DFT results

Within r2SCAN meta-GGA, HfNF (Pbcm) is found to have a formation energy of -2.85 eV/atom.
Within r2SCAN+rVV10, cubic inverse perovskite Ca3OSi is found to have a formation energy of -1.67 eV/atom.
Within r2SCAN meta-GGA, As4Ni3Np2 (#6) is found to have a formation energy of -0.80 eV/atom.
CoAl3 (Pnma) was studied in r2SCAN meta-GGA, where its formation energy equals -0.35 eV/atom. Experiment gives CoAl3 (phase not stated) a formation enthalpy of -0.395 eV/atom (298 K).
Cd2Ni4Tb3 (#38) was studied in r2SCAN meta-GGA, where its formation energy equals -0.34 eV/atom.
Within r2SCAN meta-GGA, Al4Co2Ni3 (#162) is found to have a formation energy of -0.54 eV/atom.
Within r2SCAN meta-GGA, HoSiTc (#62) is found to have a formation energy of -0.64 eV/atom.
Within r2SCAN meta-GGA, Al2Ge2KRb (#160) is found to have a formation energy of -0.16 eV/atom.
Within r2SCAN meta-GGA, tetragonal BaCu2S2 is found to have a formation energy of -1.11 eV/atom.
Within r2SCAN meta-GGA, Ba2HfO6Si (#225) is found to have a formation energy of -3.28 eV/atom.
NiInAsO6 (P312) was studied in r2SCAN+rVV10, where its formation energy equals -1.45 eV/atom.
Ge2HfZr (#38) was studied in r2SCAN meta-GGA, where its formation energy equals -0.77 eV/atom.
Ba3Cl2In2O5 (#139) was studied in r2SCAN meta-GGA, where its formation energy equals -2.52 eV/atom.
Within r2SCAN+rVV10, HLiO (#164) is found to have a formation energy of -1.62 eV/atom. Experiment gives HLiO (tetragonal, P4/nmm) a formation enthalpy of -484.9 kJ/mol (298 K).
Within r2SCAN meta-GGA, Sm2O2Te (I4/mmm) is found to have a formation energy of -3.23 eV/atom.
CuPbY (#186) was studied in r2SCAN meta-GGA, where its formation energy equals -0.51 eV/atom.